Simulation summary

## BaGa (No. 166), [112̄0] axis strained uniaxially by +1.5%
GGA-PBEsol results
remark: without LO-TO splitting
top zone-centre optical mode: 213 cm^-1

## BaCa₃MgTe₅ (No. 8)
GGA-PBEsol results
remark: without LO-TO splitting
top zone-centre optical mode: 205 cm^-1

## BaHfN₂ (No. 122)
GGA-PBEsol results
remark: without LO-TO splitting
top zone-centre optical mode: 804 cm^-1

## Al₃As₂P (No. 186)
GGA-PBEsol results
remark: without LO-TO splitting
top zone-centre optical mode: 446 cm^-1

## CaO₆Pb₂Pt (No. 65), [100] axis strained uniaxially by +4.5%
MACE-MPA-0 (machine-learned potential) results
remark: without LO-TO splitting
top zone-centre optical mode: 524 cm^-1

## H4GeNCl3 (R3), at 2 GPa
r2SCAN+D3(BJ) results
remark: without LO-TO splitting
top zone-centre optical mode: 3407 cm^-1

## NbTiFe (Imma)
GGA-PBEsol results
remark: without LO-TO splitting
top zone-centre optical mode: 400 cm^-1

## SnZnSe2 (Cm)
r²SCAN results
remark: without LO-TO splitting
top zone-centre optical mode: 231 cm^-1

## double perovskite Ba₂O₆SbSc, +0.75% (001) biaxial strain
N12 results
remark: without LO-TO splitting
top zone-centre optical mode: 749 cm^-1

## Al₃BN₃P (No. 156), with the lattice vectors of Ga₃BN₃P
GGA-PBEsol results
remark: without LO-TO splitting
top zone-centre optical mode: 858 cm^-1

## B19 MoRh (Pmma)
PET-OMAD-S (machine-learned potential) results
remark: without LO-TO splitting
top zone-centre optical mode: 211 cm^-1

## Rh₅W₃ (No. 38), P = 4.5 GPa
PET-OMat-S (machine-learned potential) results
remark: without LO-TO splitting
top zone-centre optical mode: 254 cm^-1

## TiPt2S5Se (P3m1)
r2SCAN+D3(BJ) results
remark: without LO-TO splitting
top zone-centre optical mode: 355 cm^-1

## Ag₂CaMg₂ (No. 139), +1% (100) biaxial strain
GGA-PBEsol results
remark: doubtful: the k-mesh, or the interpolation on it, may be too coarse; without LO-TO splitting
top zone-centre optical mode: 281 cm^-1

## BiFTe (No. 186)
PET-MAD-S 1.6 (machine-learned potential) results
remark: without LO-TO splitting
top zone-centre optical mode: 213 cm^-1

## As₂In₃N (No. 156)
GGA-PBEsol results
remark: without LO-TO splitting
top zone-centre optical mode: 484 cm^-1